DFT results

| formula | symmetry | system | functional | remark | result | observed |
|---|---|---|---|---|---|---|
| orthorhombic Cr4FeIr4 | Imm2 | - | mBEEF | doubtful: the average over energy may be far from the value at the Fermi level itself, and can even change the other way | N(E) within ~0.2 eV of EF 1.111 states/eV per atom | - |
| rambergite (manganese monosulfide) | - | magnetic moments in a 90° spiral | BLYP | - | highest spin magnetic moment among all atomic sites 4.555 Bohr magnetons; relative total energy (ferromagnetic start = 0) -96.70 meV per Mn atom | MnS (wurtzite, P63mc): ordered moment = 5 μB (for Mn) |
| K2O8IBr | I-4m2 | - | r2SCAN | - | volumetric mass density 3.220 g/cm^3; mean nearest-neighbour (NN) spacing 1.878 Å; a-axis length 5.659 Å; cell length c 13.30 Å; average distance from the K site to its first coordination shell 3.027 Å | - |
| Li5AgO4 | C2/m | - | r2SCAN | doubtful | hole effective mass mh* harmonically averaged over directions 4.360 m₀ | - |
| Pt5NiPd4 | P4/mmm | on the lattice of Pt5NiCu4 | PBEsol | - | N(E) within ~0.2 eV of EF 1.492 states/eV per atom; DOS spin polarization near EF -1.44 %; highest spin magnetic moment among all atomic sites 0.221 Bohr magnetons | - |
| rhombohedral AuSnBi | R-3m | - | HISS | - | N(E) within ~0.2 eV of EF 0.382 states/eV per atom | - |
| orthorhombic SrCu2O3 | Cmmm | uniaxially strained by -3% along [001] | LDA | - | computed bandgap 0.00 eV | - |
| tetragonal TiNi2Al5 | I4/mmm | - | BLYP | - | computed bandgap 0.00 eV | - |
| tetragonal Pr2Fe2O3Se2 | I4/mmm | (001) biaxial strain, ε = -3% | HSE06 | - | highest spin magnetic moment among all atomic sites 3.221 Bohr magnetons | - |
| monoclinic Mo2As3 | C2/m | uniaxially strained by -2% along [001] | PBEsol | - | atomic volume 16.7 Å3/atom | - |
| tetragonal LaCo2GeSb | P4/nmm | - | PET-OMat-S (machine-learned potential) | without LO-TO splitting | highest-frequency Γ mode without LO–TO splitting 245 cm-1 | - |
| tetragonal BeCdGeO4 | I-4 | - | PBEsol | - | enthalpy of formation -1.90 eV per atom | - |
| SrPbSn2O6 | I-42m | +3% biaxial strain in the (100) plane | HSE06 | - | computed bandgap 2.59 eV | - |
| orthorhombic carbon dioxide | Pnma | Pnma symmetry before optimization | LDA | doubtful: it includes the strain energy of another functional's geometry | enthalpy of formation -1.41 eV per atom | - |
| Cd4ZnO5 | R3m | at 2 GPa | PBEsol | - | atomic volume 15.1 Å3/atom | - |
| trigonal Nb4W2Mo3 | P-3m1 | (0001) biaxial strain, ε = +0.5% | mBEEF | - | computed bandgap 0.00 eV | - |
| cubic TaPt7 | Fm-3m | - | MS2 | - | N(E) within ~0.2 eV of EF 0.924 states/eV per atom | - |
| orthorhombic PbSnS2 | Amm2 | (001) biaxial strain, ε = -1% | MS0 | - | effective mass of electrons 0.21 m₀ | - |
| Al4Co5 | I4/mmm | - | GAM | - | N(E) within ~0.2 eV of EF 0.868 states/eV per atom; DOS spin polarization near EF -66.72 %; highest spin magnetic moment among all atomic sites 1.620 Bohr magnetons | - |
| monoclinic HfNi3Si4 | Pm | - | PET-OMat-S (machine-learned potential) | - | enthalpy of formation -0.42 eV per atom | - |
| monoclinic Sc6TeSe4 | C2/m | with the lattice vectors of Sc6TeS4 | PBEsol | - | N(E) within ~0.4 eV of EF 0.586 states/eV per atom | - |
| orthorhombic Zr3SiP | Cmcm | - | r2SCAN | - | enthalpy of formation -1.04 eV per atom | - |
| CdSn4Se5 | I4/m | +1.5% biaxial strain in the (001) plane | r2SCAN | doubtful: the cells may differ in a second way, such as a distortion that only some of them made, so their differences needn't come from the stated change | computed smallest direct gap 0.627 eV | - |
| triclinic C4H5NO4Se | P-1 | with the lattice vectors of C4H5NO4S | LDA | doubtful | hole effective mass mh* harmonically averaged over directions 3.473 m₀ | - |